At the AM05 level, Pb2Hg2S3Te (Amm2) shows an atomic volume of 30.1 A^3/atom. According to r²SCAN, Ag2CuIn (P3m1, trigonal) (under 16 GPa pressure) (remark: doubtful) has a near-Fermi-level density of states (DOS, window half-width ≈ 0.2 eV) of 0.230 states/eV per atom and a Fermi velocity averaged over the Fermi surface of 11.40 10⁵ m/s. At the PBEsol level, KSrAs (P4/nmm) shows a formation energy from the elements of -0.76 eV per atom. At the HLE16 level, Li2C2N2SeS (Pm, monoclinic) (remark: doubtful) shows a harmonic mean of the directional hole effective masses of 2.148 m_0.